Simulation summary

formula & symmetry & system & theory & result \\
\hline
LuCo₂Si₂ & I4/mmm & - & DFT (r2SCAN) & mean formation energy of a set of vacancies 2.37 eV \\
LiTlF₄ & P6₃mc & - & DFT (r2SCAN) & E_form -2.30 eV/atom \\
Ru₂B₃ & P6₃/mmc & - & DFT (r2SCAN) & magnetization M 0.00 μ_B/atom \\
KHf₈C₂N₈ & Pm & nonmagnetic calculation & DFT (r2SCAN) & average volume per atom 14.1 Å3/atom \\
CaMnTeO₆ & P312 & - & r²SCAN+U & magnetization M 0.00 μ_B/atom \\
half-Heusler ScPtSn & - & - & DFT (r2SCAN) & E_form -1.11 eV/atom \\
KBiS₂ & C2/m & - & DFT (r2SCAN) & E_form -0.87 eV/atom \\
K₂HfTe₃ & C2/m & - & r²SCAN+rVV10 & E_form -1.18 eV/atom \\
Li₂Mn₂O₇ & C2/c & - & r²SCAN+rVV10 & average volume per atom 12.4 Å3/atom \\
Zn₃BeS₄(120) surface & Pmn2₁ & - & r²SCAN+rVV10 & surface formation energy 0.67 J/m^2 \\
LiSr₃AlSb₂Se₂(11-20) surface & R3m & - & r²SCAN+rVV10 & surface formation energy 0.74 J/m^2 \\
Re₂TcI₉ & P2₁/m & - & r²SCAN+rVV10 & B0 14 GPa \\